Within DFT-r2SCAN, the V_N–He complex in zirconium mononitride in Fm$\bar{3}$m, No. 225 (He next to 3 Zr and 3 N) (remark: not checked against measurements) is found to have a ZPE-uncorrected E$_{bind}$(He_i–vacancy) with attraction taken as positive of 0.81 eV and a vacancy trapping energy of interstitial helium with zero-point correction (positive when trapping is favorable) of 0.84 eV.
Within RPBE on rescaled r2SCAN geometries, the V_Al–He complex in Al1 Ir1 in Pm$\bar{3}$m, No. 221 (He next to 8 Ir and 6 Al) (remark: not checked against measurements; the real crystal is probably full of vacancies, unlike this ideal one) is found to have a ZPE-uncorrected E$_{bind}$(He_i–vacancy) with attraction taken as positive of 4.00 eV and a trapping energy of interstitial helium at the vacancy (positive if trapping is favourable, including r2SCAN zero-point energy) of 4.04 eV.